With r²SCAN, we obtain for hexagonal Sc10In3Sb3 (space group P-62m) a quadrupole coupling size (Sb) of 128 MHz and a highest NQR line (Sb) of 38.5 MHz.
With r²SCAN, we obtain for monoclinic VMo2S4 (space group C2/m) a quadrupole coupling size (Mo) of 1.95 MHz and a highest NQR line (Mo) of 0.579 MHz.